## Hf3Ti2MoN6 [P-62m]
rSCAN results
remark: doubtful: it includes the strain energy of another functional's geometry
ΔE_mix vs. P-6m2 HfTiN2 and P-6m2 HfMoN2: -45.06 meV atom⁻¹

## ordered Hf1.5Ti0.5MoN3 [P-62m]
PBE results
remark: doubtful: it includes the strain energy of another functional's geometry
ΔE_mix vs. P-6m2 HfTiN2 and P-6m2 HfMoN2: -48.20 meV atom⁻¹